DFT results

1. RbNp(SO4)2 (P21/c): r2SCAN meta-GGA bulk modulus B 32 GPa